Computed values

single Sn adatom at a close-packed step on vicinal Pt(100) by PBEsol -> E_step − E_terrace (adatom at the lower step edge) -0.101 eV